Q: What does transition-state theory on HSE06-D3(BJ)//r²SCAN+rVV10 give for the reaction Ru(dmpd)2 → C14H21Ru* + H* (by C-H scission; Ru(dmpd)2 = bis(2,4-dimethylpentadienyl)ruthenium) on amorphous MoO3 with 4.1 OH per nm² (a model of molybdenum's native oxide) (1.46 nm² cell, gas at 10 Pa) (remark: r2SCAN+rVV10 missed its lab check on sticking probabilities; a by-product's leaving isn't counted; a structure isn't fully relaxed; from a constrained structure, not a true saddle; includes a surface proton's move; its electronic state is in doubt; one patch of a glass that a learned potential made; the product can fall back, so it assumes a further step that takes 1 s; with estimated vibrations)?
A: The log10 of the net turnover frequency in s⁻¹ at 150 °C, neglecting competing reactions is -12.1, the log10 of the net turnover frequency in s⁻¹ at 250 °C, neglecting competing reactions is -13.3, the log10 of the net turnover frequency in s⁻¹ at 350 °C, neglecting competing reactions is -14.1 and the log10 of the net turnover frequency in s⁻¹ at 450 °C, neglecting competing reactions is -14.6.

Q: What does transition-state theory on optB88-vdW//r²SCAN+rVV10 give for the reaction Si(nBu)(OH)3 → C4H11O3Si* + H* (by O-H scission; Si(nBu)(OH)3 = butyltrihydroxysilane) on pristine Mo(110) (1.12 nm² cell, gas at 10 Pa) (remark: r2SCAN+rVV10 missed its lab check on sticking probabilities; with estimated vibrations)?
A: The log10 of the net turnover frequency in s⁻¹ at 150 °C, neglecting competing reactions is 4.3, the log10 of the net turnover frequency in s⁻¹ at 250 °C, neglecting competing reactions is 4.3, the log10 of the net turnover frequency in s⁻¹ at 350 °C, neglecting competing reactions is 4.3 and the log10 of the net turnover frequency in s⁻¹ at 450 °C, neglecting competing reactions is 4.2.

Task: estimate the transition-state theory on rev-vdW-DF2//r²SCAN+rVV10 result for the reaction Ta(NMe2)5 → Ta(NMe2)4* + NMe2* (Ta(NMe2)5 = pentakis(dimethylamido)tantalum) at a full inhibitor layer of acetylacetone (enol) (bound by Hacac → C5H7O2* + ½ H2; 2.7 per nm²) on pristine W(110) (1.48 nm² cell, gas at 10 Pa) (remark: not checked against measurements; from a constrained structure, not a true saddle; the final products' energy is unknown; with estimated vibrations).
Answer: log10 of the net turnover frequency in s⁻¹ at 150 °C, neglecting competing reactions -59.6, log10 of the net turnover frequency in s⁻¹ at 250 °C, neglecting competing reactions -49.4 and log10 of the net turnover frequency in s⁻¹ at 350 °C, neglecting competing reactions -42.5

Q: What does transition-state theory on r²SCAN+rVV10 give for the reaction HfI4 → HfI3* + I* at a full inhibitor layer of pyridine (bound by pyridine → C5H4N* + ½ H2; 4.7 per nm²) on bare Cu(111) (1.48 nm² cell, gas at 10 Pa) (remark: not checked against measurements; the inhibitors move aside, over an unknown barrier; the product can fall back, so it assumes a further step that takes 1 s; with estimated vibrations)?
A: The log10 of the net turnover frequency in s⁻¹ at 150 °C, neglecting competing reactions is -15.1, the log10 of the net turnover frequency in s⁻¹ at 250 °C, neglecting competing reactions is -14.8 and the log10 of the net turnover frequency in s⁻¹ at 350 °C, neglecting competing reactions is -14.6.

Task: estimate the transition-state theory on rev-vdW-DF2//r²SCAN+rVV10 result for the reaction BuSH → SBu* + H* (by S-H scission, opening one of the surface's Si-Si bonds; BuSH = butanethiol) on Si(100)-(2×1):Cl with one Cl per dimer atom (1.18 nm² cell, gas at 10 Pa) (remark: this method missed its lab check on sticking probabilities; the product can fall back, so it assumes a further step that takes 1 s; with estimated vibrations).
Answer: log10 of the net turnover frequency in s⁻¹ at 150 °C, neglecting competing reactions -15.8, log10 of the net turnover frequency in s⁻¹ at 250 °C, neglecting competing reactions -15.5, log10 of the net turnover frequency in s⁻¹ at 350 °C, neglecting competing reactions -15.4 and log10 of the net turnover frequency in s⁻¹ at 450 °C, neglecting competing reactions -15.3

Q: What does transition-state theory on optB88-vdW//r²SCAN+rVV10 give for the reaction O-H* + Ru(tmm)(CO)3 → O-Ru(CO)3(tmm·H)* (Ru(tmm)(CO)3 = tricarbonyl(trimethylenemethane)ruthenium) at a full inhibitor layer of trimethoxy(propyl)silane (bound by Si(nPr)(OMe)3 + H* → SiC5H13O2* + CH4O; 2.0 per nm²), less one molecule per cell, on amorphous WO3 with 4.1 OH per nm² (a model of tungsten's native oxide) (1.46 nm² cell, gas at 10 Pa) (remark: not checked against measurements; an unconfirmed saddle; one patch of a glass that a learned potential made; the product can fall back, so it assumes a further step that takes 1 s; with estimated vibrations)?
A: The log10 of the net turnover frequency in s⁻¹ at 150 °C, neglecting competing reactions is -6.2, the log10 of the net turnover frequency in s⁻¹ at 250 °C, neglecting competing reactions is -7.7 and the log10 of the net turnover frequency in s⁻¹ at 350 °C, neglecting competing reactions is -8.7.

Q: What does transition-state theory on HSE06-D3(BJ)//r²SCAN+rVV10 give for the reaction [C6H6N]* + MoO2Cl2 → Cl* + [C6H6N]MoO2Cl at a full inhibitor layer of aniline (bound by aniline + OH* → C6H6N* + H2O; 2.7 per nm²) on amorphous TiO2 surface bearing 4.1 OH groups per nm² (1.46 nm² cell, gas at 10 Pa) (remark: not checked against measurements; an unconfirmed saddle; one patch of a glass that a learned potential made; with estimated vibrations)?
A: The log10 of the net turnover frequency in s⁻¹ at 250 °C, neglecting competing reactions is 3.3, the log10 of the net turnover frequency in s⁻¹ at 400 °C, neglecting competing reactions is 4.0 and the log10 of the net turnover frequency in s⁻¹ at 550 °C, neglecting competing reactions is 3.7.

Task: estimate the transition-state theory on ωB97M-V//r²SCAN+rVV10 result for the reaction Si(OH)(OtBu)3 → C12H27O4Si* + H* (by O-H scission, opening one of the surface's Si-O bonds; Si(OH)(OtBu)3 = tris(tert-butoxy)(hydroxy)silane) on methyl-functionalized amorphous SiO2 (model of SiOCH) with 2.8 Si-CH3/nm² and 1.4 OH/nm² (1.45 nm² cell, gas at 10 Pa) (remark: r2SCAN+rVV10 missed its lab check on sticking probabilities; a lower path may exist; one patch of a glass that a learned potential made; the slab may have a lower form; with estimated vibrations).
Answer: log10 of the net turnover frequency in s⁻¹ at 150 °C, neglecting competing reactions -8.8, log10 of the net turnover frequency in s⁻¹ at 250 °C, neglecting competing reactions -8.0, log10 of the net turnover frequency in s⁻¹ at 350 °C, neglecting competing reactions -7.3 and log10 of the net turnover frequency in s⁻¹ at 450 °C, neglecting competing reactions -6.9

Q: What does transition-state theory on optB88-vdW//r²SCAN+rVV10 give for the reaction Hf(NMe2)4 → HfC8H24N4(H)* (in which the surface's O-H bond parts, with what it took from the surface in brackets; Hf(NMe2)4 = tetrakis(dimethylamido)hafnium) at a full inhibitor layer of (diethylamino)trimethylsilane (bound by SiMe3(NEt2) + H* → SiC3H9* + C4H11N; 2.5 per nm²) on amorphous HfO2 surface bearing 6.7 OH groups per nm² (1.19 nm² cell, gas at 10 Pa) (remark: not checked against measurements; a product has no bond to the surface, and might desorb; one patch of a glass that a learned potential made; the product can fall back, so it assumes a further step that takes 1 s; with estimated vibrations)?
A: The log10 of the net turnover frequency in s⁻¹ at 150 °C, neglecting competing reactions is -10.2, the log10 of the net turnover frequency in s⁻¹ at 250 °C, neglecting competing reactions is -12.2 and the log10 of the net turnover frequency in s⁻¹ at 350 °C, neglecting competing reactions is -13.6.

Task: estimate the transition-state theory on rev-vdW-DF2//r²SCAN+rVV10 result for the reaction MoCl5 → MoCl4* + Cl* at a full inhibitor layer of acetylacetone (enol) (bound by Hacac → C5H7O2* + ½ H2; 3.4 per nm²), less one molecule per cell, on bare TiN(100) (1.78 nm² cell, gas at 10 Pa) (remark: not checked against measurements; an unconfirmed saddle; with estimated vibrations).
Answer: log10 of the net turnover frequency in s⁻¹ at 250 °C, neglecting competing reactions 4.1, log10 of the net turnover frequency in s⁻¹ at 400 °C, neglecting competing reactions 4.1 and log10 of the net turnover frequency in s⁻¹ at 550 °C, neglecting competing reactions 4.0

Task: estimate the transition-state theory on rev-vdW-DF2//r²SCAN+rVV10 result for the reaction MoF6 → MoF5* + F* at a full inhibitor layer of (dimethylamino)trimethylsilane (bound by SiMe3(NMe2) + H* → SiC3H9* + C2H7N; 2.7 per nm²) on amorphous Al2O3 with 7.2 OH per nm² (1.11 nm² cell, gas at 10 Pa) (remark: not checked against measurements; one patch of a glass that a learned potential made; the slab has a lower form; with estimated vibrations).
Answer: log10 of the net turnover frequency in s⁻¹ at 250 °C, neglecting competing reactions -22.6, log10 of the net turnover frequency in s⁻¹ at 400 °C, neglecting competing reactions -17.8 and log10 of the net turnover frequency in s⁻¹ at 550 °C, neglecting competing reactions -15.2

Task: estimate the transition-state theory on r²SCAN+rVV10 result for the reaction [C4H12NSi]* + Ru(tmm)(CO)3 → [C4H12NSi]Ru(tmm)(CO)2* + CO (Ru(tmm)(CO)3 = tricarbonyl(trimethylenemethane)ruthenium) at a full inhibitor layer of bis(dimethylamino)dimethylsilane (bound by SiMe2(NMe2)2 + H* → SiC4H12N* + C2H7N; 2.0 per nm²) on β-Si3N4(0001) surface with OH and NH densities of 6.0 and 6.0 nm⁻², respectively (1.50 nm² cell, gas at 10 Pa) (remark: not checked against measurements; an unconfirmed saddle; the slab has a lower form; with estimated vibrations).
Answer: log10 of the net turnover frequency in s⁻¹ at 150 °C, neglecting competing reactions -19.2, log10 of the net turnover frequency in s⁻¹ at 250 °C, neglecting competing reactions -15.7 and log10 of the net turnover frequency in s⁻¹ at 350 °C, neglecting competing reactions -13.3

Task: estimate the transition-state theory on rev-vdW-DF2//r²SCAN+rVV10 result for the reaction Hf(OtBu)4 → C16H35HfO4* + H* (by C-H scission; Hf(OtBu)4 = tetrakis(tert-butoxo)hafnium) at a full inhibitor layer of pyridine (bound by pyridine → pyridine*; 2.5 per nm²) on pristine Ru(0001) (1.57 nm² cell, gas at 10 Pa) (remark: not checked against measurements; assumes that the H is carried off; the inhibitors move aside, over an unknown barrier; with estimated vibrations).
Answer: log10 of the net turnover frequency in s⁻¹ at 150 °C, neglecting competing reactions -15.5, log10 of the net turnover frequency in s⁻¹ at 250 °C, neglecting competing reactions -13.6 and log10 of the net turnover frequency in s⁻¹ at 350 °C, neglecting competing reactions -12.3

Q: What does transition-state theory on HSE06-D3(BJ)//r²SCAN+rVV10 give for the reaction OH* + EtOH → OEt* + H2O (EtOH = ethanol) on model native oxide of Cu: Cu2O(100), bridging OH coverage 5.6 per nm² (1.43 nm² cell, gas at 10 Pa) (remark: r2SCAN+rVV10 missed its lab check on sticking probabilities; a lower path may exist)?
A: The log10 of the net turnover frequency in s⁻¹ at 150 °C, neglecting competing reactions is -2.8, the log10 of the net turnover frequency in s⁻¹ at 250 °C, neglecting competing reactions is -2.3, the log10 of the net turnover frequency in s⁻¹ at 350 °C, neglecting competing reactions is -1.9 and the log10 of the net turnover frequency in s⁻¹ at 450 °C, neglecting competing reactions is -1.7.